Computed values

Compound	Space group	Functional	V/N [A^3/atom]
ordered Cd0.25Zn0.75GaSbTe	R3m	r2SCAN+rVV10	29
Ta4V2Ni16Ge7	I4/mmm	r2SCAN	12
Ga2AlGe3As3O18	P42nm	r2SCAN+rVV10	9
ordered CaYAsSe0.5S0.5	I4/mmm	r2SCAN+rVV10	24